{"formula": "SnSi2", "sg": "#225", "xc": "r2SCAN+SOC", "remark": "doubtful: it includes the strain energy of another functional's geometry", "energy relative to the C2/m structure [meV/atom]": 453.0}
{"formula": "Cs3RhF6", "sg": "#148", "xc": "TM", "remark": "doubtful: it includes the strain energy of another functional's geometry", "energy relative to the C2/m structure [meV/atom]": 0.51}
{"formula": "LaO2", "sg": "P42/mnm", "xc": "SevenNet-l3i5 (machine-learned potential)", "energy relative to the C2/m structure [meV/atom]": 425.8}
{"formula": "InSb", "xc": "r²SCAN", "energy relative to the C2/m structure [meV/atom]": -378.1}
{"formula": "lonsdaleite (C)", "sg": "P63/mmc", "xc": "r²SCAN", "energy relative to the C2/m structure [meV/atom]": -202.2}
{"formula": "1T-TiS2", "sg": "P-3m1", "xc": "LDA (VWN)", "remark": "doubtful: it includes the strain energy of another functional's geometry", "energy relative to the C2/m structure [meV/atom]": -185.9}
{"formula": "KCl2", "sg": "#225", "xc": "OFR2", "remark": "doubtful: it includes the strain energy of another functional's geometry", "energy relative to the C2/m structure [meV/atom]": 353.3}
{"formula": "AsSb", "sg": "#194", "xc": "HSE12s", "remark": "doubtful: it includes the strain energy of another functional's geometry", "energy relative to the C2/m structure [meV/atom]": 178.1}
{"formula": "FePdNi", "sg": "#107", "xc": "AM05+SOC", "remark": "doubtful: it includes the strain energy of another functional's geometry", "energy relative to the C2/m structure [meV/atom]": 4.73}
{"formula": "Nb3Cr", "sg": "#123", "xc": "RPA@r2SCAN", "energy relative to the C2/m structure [meV/atom]": -17.55}
{"formula": "stishovite (SiO2)", "xc": "RPA@r2SCAN", "energy relative to the C2/m structure [meV/atom]": -51.94}
{"formula": "NbAs2", "sg": "#205", "xc": "revTPSS", "remark": "doubtful: it includes the strain energy of another functional's geometry", "energy relative to the C2/m structure [meV/atom]": 805.7}
{"formula": "MoP2", "sg": "#205", "xc": "SevenNet-l3i5 (machine-learned potential)", "energy relative to the C2/m structure [meV/atom]": 389.9}
{"formula": "SbSe2", "sg": "P63/mmc", "xc": "HSE06+D3(BJ)", "remark": "doubtful: it includes the strain energy of another functional's geometry", "energy relative to the C2/m structure [meV/atom]": 288.5}
{"formula": "PbAs", "sg": "P-3m1", "xc": "HSE", "remark": "doubtful: it includes the strain energy of another functional's geometry", "energy relative to the C2/m structure [meV/atom]": 147.8}
{"formula": "beta-O", "sg": "R-3m", "xc": "CHGNet 0.3.0+D3(BJ) (machine-learned potential)", "remark": "doubtful: it relaxed to a cell whose proportions differ from the given one's by over 8%", "energy relative to the C2/m structure [meV/atom]": -0.47}
{"formula": "CaCu2Sn2", "sg": "#63", "xc": "revTPSS", "remark": "doubtful: it includes the strain energy of another functional's geometry", "energy relative to the C2/m structure [meV/atom]": 51.94}
{"formula": "Zn3Sb2", "sg": "#164", "xc": "HSE", "remark": "doubtful: it includes the strain energy of another functional's geometry", "energy relative to the C2/m structure [meV/atom]": 88.99}
{"formula": "In4Bi", "sg": "#164", "xc": "RPA@r2SCAN", "remark": "doubtful: it includes the strain energy of another functional's geometry", "energy relative to the C2/m structure [meV/atom]": 14.26}
{"formula": "PdSnSe4", "sg": "#12", "case": "initial space group P-1", "xc": "PBE0", "remark": "doubtful: it includes the strain energy of another functional's geometry", "energy relative to the C2/m structure [meV/atom]": 0.02}
{"formula": "SrHOCl", "sg": "P63mc", "xc": "r²SCAN", "energy relative to the C2/m structure [meV/atom]": -5.61}
{"formula": "AsS2", "sg": "#205", "xc": "LDA (VWN)", "remark": "doubtful: it includes the strain energy of another functional's geometry", "energy relative to the C2/m structure [meV/atom]": 240.4}
{"formula": "PdSi2", "sg": "#225", "xc": "HSE", "remark": "doubtful: it includes the strain energy of another functional's geometry", "energy relative to the C2/m structure [meV/atom]": -3.35}
{"formula": "LuGaO3", "sg": "#194", "xc": "SevenNet-l3i5 (machine-learned potential)", "energy relative to the C2/m structure [meV/atom]": -125.3}